DFT results

an adatom of F on free-standing monolayer WSe2 (2H) under 2% biaxial compression by rev-vdW-DF2 (remark: a carrier spreads over the cell; its spin or shape changed in this method; not checked against measurements) → neutral-state formation energy with gaseous F2 as the reference phase -0.80 eV
silicon ad-atom on a free-standing MoSi2N4 sheet one layer thick by rev-vdW-DF2 (remark: not checked against measurements) → formation energy when neutral (from diamond-structure Si) 3.82 eV
Ta_Mo in freestanding 1L MoS2 (2H phase, biaxial strain ε = −2%) by rev-vdW-DF2 (remark: not checked against measurements) → formation energy of the neutral defect, referenced to bcc Ta and bcc Mo -0.04 eV
free-standing 1T-HfSe2 ML with CH in place of one Se atom by rev-vdW-DF2 (remark: depends on the cell's size; not checked against measurements) → formation energy when neutral (from graphite, H2 gas and solid Se) 2.49 eV
an adatom of Pd on free-standing monolayer 1T-ZrSe2 by rev-vdW-DF2 (remark: not checked against measurements) → uncharged-defect formation energy (μ_Pd from bulk fcc Pd) 0.40 eV
free-standing pentagonal PdSe2 ML with Fe on one Pd site by HSE06 (remark: a hybrid suits the metal reservoir poorly; a lower bound, as the guest's own compounds aren't counted; not checked against measurements) → E_form of the neutral defect, Se-rich, Fe reference: bcc bulk -0.52 eV, E_form of the neutral defect, Pd-rich, Fe reference: bcc bulk 0.78 eV
free-standing 2H-MoSe2 monolayer with Hf at the Se site by r2SCAN+rVV10 (remark: not checked against measurements) → charge-neutral formation energy with chemical potentials from hcp Hf and solid Se 2.65 eV
hafnium atom replacing platinum in a free-standing 1T-PtSe2 monolayer by HSE06 (remark: a hybrid suits the metal reservoir poorly; not checked against measurements) → formation energy when neutral (from hcp Hf and fcc Pt) -2.56 eV
free-standing 2H-WS2 monolayer with As at the W site by r2SCAN+rVV10 (remark: a lower bound, as the guest's own compounds aren't counted; not checked against measurements) → E_form (neutral, W-rich, solid As reservoir) 5.63 eV, E_form (neutral, S-rich, solid As reservoir) 3.08 eV
aluminum atom replacing sulfur in a free-standing 1T-HfS2 monolayer by HSE06 (remark: depends on the cell's size; a lower bound, as the guest's own compounds aren't counted; not checked against measurements) → ΔEf, neutral charge state, Hf-rich, Al supplied by fcc Al 2.47 eV, ΔEf, neutral charge state, S-rich, Al supplied by fcc Al 5.13 eV
C_N (inner site) in free-standing monolayer WSi2N4 by HSE06 (remark: depends on the cell's size; not checked against measurements) → formation energy when neutral (from graphite and N2 gas) 3.02 eV
CH on Se's site in free-standing monolayer GaSe by HSE06 (remark: not checked against measurements) → formation energy when neutral (from graphite, H2 gas and solid Se) 3.16 eV
interstitial Zr inside the layer in free-standing monolayer ZrNCl (β) by rev-vdW-DF2 (remark: the same atoms are lower as another defect; not checked against measurements) → formation energy in the 0 charge state from hcp Zr 3.32 eV